Calculated properties

Crystal  Symmetry  Case  Method  Remark  avg. 1NN radial relaxation around the defect (+ outward, − inward) [Å]  Largest displacement of a host atom [Å]
CaNi₄AsP₂  P4/mmm, tetragonal  neutral As-on-P antisite (AsP), cell size N_atoms = 32  r2SCAN  -  0.130  0.145
WIr₂Rh  Amm2, orthorhombic  neutral Ir vacancy defect (VIr) (site 3 of 3), cell size N_atoms = 32  r2SCAN  -  -0.040  0.080
Si4C  C2/m  neutral C vacancy, 30-atom cell  r2SCAN  -  -0.239  1.561
ZrTi₄Se₁₀  P3̄m1, trigonal  neutral Ti vacancy defect (VTi) (site 1 of 2), cell size N_atoms = 45  r²SCAN+D3(BJ)  -  -0.099  0.163
YMnRuC2  I-4m2  neutral Y vacancy, 25-atom cell  PBEsol  -  -0.014  0.151
Sr2Zn4Ga3Ge  C222  neutral Ga vacancy (4-fold site), 30-atom cell  r2SCAN  -  0.014  0.151
Ti₄Ru₅Si  P4/mmm, tetragonal  neutral Ti-on-Ru antisite (TiRu) (site 1 of 3), cell size N_atoms = 40  r2SCAN  -  0.029  0.030
FeCoNiAl  F-43m  neutral Ni-on-Fe antisite, 32-atom cell  r2SCAN  -  0.043  0.066
MnFe₃Co₃Pt  P4mm, tetragonal  neutral Fe-on-Pt antisite (FePt), cell size N_atoms = 32  PBEsol  not the ground state  -0.045  0.053
Y₄SbBi₃  P2/c, monoclinic  neutral Y vacancy defect (VY) (next to 4 Bi and 2 Sb), cell size N_atoms = 32  r2SCAN  -  -0.035  0.087
Ge2TeS2  Cc  neutral S vacancy (2-fold site), 30-atom cell  HSE06  -  -0.234  0.361
GaSb  P4₂/mnm, tetragonal  neutral Sb vacancy defect (VSb), cell size N_atoms = 32  r2SCAN  -  -0.118  0.647
TiNi₅Cu₂  I4/mmm, tetragonal  neutral Ni vacancy defect (VNi) (next to 8 Ni and 4 Ti), cell size N_atoms = 32  r2SCAN  -  -0.028  0.088
TaNbMo₂C₃  R3m, rhombohedral  neutral Mo vacancy defect (VMo) (3-fold site), cell size N_atoms = 28  r2SCAN  -  -0.065  0.087
Mg2In9Sn  P4/mmm  neutral In vacancy (site 2 of 4), 24-atom cell  r2SCAN  -  -0.074  0.202
Ba2NH  R3m  neutral Ba vacancy (site 1 of 2), 28-atom cell  r2SCAN  -  0.303  0.315
PdAu4Ag5  P4/mmm  neutral Ag vacancy (site 2 of 3), 40-atom cell  r2SCAN  -  -0.041  0.079
CuGaSi₂O₆  R3, rhombohedral  neutral Ga-on-Si antisite (GaSi) (site 2 of 2), cell size N_atoms = 40  r2SCAN  -  0.147  0.211
YAuGa₆  P4/mmm, tetragonal  neutral Y-on-Ga antisite (YGa) (next to 5 Ga), cell size N_atoms = 32  r2SCAN  -  0.036  0.962
CaYAuAg  F4̄3m, cubic  neutral Ag-on-Au antisite (AgAu), cell size N_atoms = 32  r2SCAN  -  0.035  0.048
La2Ag4ZnGa3  P-4m2  neutral La vacancy, 30-atom cell  r2SCAN  -  -0.009  0.193
ZrMnZn₄  F4̄3m, cubic  neutral Mn-on-Zn antisite (MnZn), cell size N_atoms = 24  r2SCAN  -  0.000  0.038
Ti3Mo2Pt  P4/mmm  neutral Pt-on-Mo antisite, 24-atom cell  r2SCAN  -  0.022  0.043
Mo₆IrCu  Pm3̄, cubic  neutral Mo-on-Ir antisite (MoIr), cell size N_atoms = 32  r2SCAN  -  0.013  0.019